Computed values

Q: What does GGA-PBEsol give for the (001) surface of BaIn3Bi2 (C2/m) (7.9 Å film) (remark: doubtful)?
A: The density of states within about 0.2 eV of the Fermi level is 0.399 states/eV per atom.

Q: What does r2SCAN+D3(BJ) give for the (110) surface of HfZr2CN2 (I4/mmm) (6.9 Å film)?
A: The density of states within about 0.2 eV of the Fermi level is 0.210 states/eV per atom.

Task: estimate the r2SCAN+SOC result for MgZrPdAg (F-43m, no. 216).
Answer: density of states within about 0.2 eV of the Fermi level 0.731 states/eV per atom and mean Fermi velocity 4.217 10⁵ m/s

Q: What does GGA-PBEsol give for the (100) surface of VW8 (I4/mmm) (9.4 Å film)?
A: The density of states within about 0.2 eV of the Fermi level is 0.861 states/eV per atom.